| crystal | symmetry | method | remark | mixing energy relative to SnGe and SnC in the C2/m structure [meV atom⁻¹] |
|---|---|---|---|---|
| Sn4GeC3 | Cm | GGA-PBEsol | doubtful: the cell and its end members may not have kept one structure | 169.2 |